beta-Si3N4, -1% biaxial strain parallel to (0001) | DFT-PBEsol | harmonic average of the effective mass of holes over crystal directions 0.970 m_e | E_strained − E_unstrained 3.757 meV/atom | mean in-plane stress σ_∥ (positive = tensile) -5.620 GPa